Calculated properties

otherwise clean Si(001)-2×1, band of the Si-H stretch of SiH bonded to three Si (one mode per cell) at the reacting site before the step Cl* + H* → HCl(g) (at the two atoms of one dimer (Si-Cl and Si-H)), 2.4 nm² cell; PBEsol (remark: not checked against measurements); infrared intensity (per cell, field normal to the surface): 9.3 km/mol
α-cristobalite SiO₂(101) slab bearing 4.9 single silanols (≡Si-OH) per square nanometer of surface, band of the Si-O stretch of OH bonded to Hf and Si (mixed with the motion of the slab's own bonds; one mode per cell) at the reacting site after the step O-HfCl3* + NH3 → O-HfCl2(NH2)* + HCl (earlier: HfCl4 binds at O-H and loses Cl as HCl), 1.6 nm² surface cell; PBEsol (remark: not checked against measurements; the product may have lower forms; rough, from few k-points); infrared intensity (per cell, summed over both in-plane directions): 200 km/mol